Computed values

r²SCAN run on Ti4WGe3 (I4/mcm) finished: ρ = 7.84 g/cc, decomposition energy (negative if stable) = 27 meV atom⁻¹, cohesive energy per atom = 5.41 eV/atom, total DOS at the Fermi energy = 0.46 per eV per atom
r2SCAN+U, scaled to measurement run on ordered AgMg0.5Cd0.5I3 (R3), ion: Mn2+ finished: r²SCAN+U emission energy Eem of Mn²⁺ = 1.81 eV
RPBE run on Mg2Cr8Pd9Pt4Cu(001) surface (P4/mmm) finished: Ead of O using RPBE = 0.15 eV, ΔE_ads(CO) at the RPBE level = -1.18 eV, ΔE(*O) − ΔE(*CO) (GGA-RPBE) = 1.33 eV
an independent-particle absorption spectrum (r2SCAN, shifted to HSE06's gap) run on Hg2Ta2O7 (Fd-3m), gap: HSE06, wavelength: 589, thickness: 500 finished: theoretical blueshift of the optical absorption onset from the electronic band gap = 0.62 eV, refractive index at a wavelength of 589 nm = 2.44, birefringence at a wavelength of 589 nm = 0.000
r²SCAN run on Nb10Ge7 (P-31m), interstitial H atom (H_{i}) finished: Eb of one added H atom = 0.10 eV, partial atomic volume of a single added H atom = 1.0 Å^3, difference in total cell magnetic moment (with minus without one interstitial H atom) = 0.00 μB
r²SCAN run on CsMg4P3 (P4/mmm) finished: formation energy from the elements = -0.81 eV/atom
band alignment (HSE06, as a correction to r2SCAN) run on PbBi6O4(PO4)4(001) surface (P-1), against: InP (remark: about 0.9 eV more on a face of like energy) finished: HSE06 conduction band offset relative to InP = 1.64 eV
r2SCAN+U run on scheelite scandium vanadate finished: ρ = 4.25 g/cc, decomposition energy (negative if stable) = 22 meV atom⁻¹ [measured: ScVO4 (I41/amd): density = 3600 kg/m³]